Computed values

* Si vacancy with added H near the interface of SiO2 on 4H-SiC(11-20), interface 1, 2.3 Å inside the 4H-SiC: HSE06 hybrid DFT (remark: one site in one model; the defect moves or rebonds away from this site; its rebonding leaves an atom further out short of a bond; the passivant doesn't stay bonded at the defect; its depth differs with its charge; not checked against measurements) binding energy (positive if bound) relative to interstitial H 6.8 Å into the 4H-SiC (Fermi level at the VBM of 4H-SiC) 1.22 eV, binding energy (positive if bound) relative to interstitial H 6.8 Å into the 4H-SiC (Fermi level at mid-gap of 4H-SiC) 3.33 eV